Task: estimate the B3LYP-D4/C-PCM with 12 explicit outer waters result for aqueous [Mn(SO4)(H2O)5] (octahedral, sextet, ligand bound by 1 sulfuryl O; ligand, in any protonation state: sulfate).
Answer: mean bond length from Mn to the ligand's sulfuryl O 2.159 Å, mean bond length ⟨Mn–O_w⟩ 2.232 Å, H-bond count with outer waters (solute as donor) 8 and number of hydrogen bonds donated to the solute by outer-shell water molecules 6